An O atom (bonded to 3 In and 1 Ga at 1.96 to 2.23 Å) in low-density a-InGaZnO4 model with ρ = 5.53 g·cm⁻³ (pristine, quenched model 8) was studied in r2SCAN (remark: such values missed their lab check; a learned potential made the glass), where its quadrupole coupling C_Q of ¹⁷O equals -1.85 MHz and its field-gradient asymmetry η equals 0.27.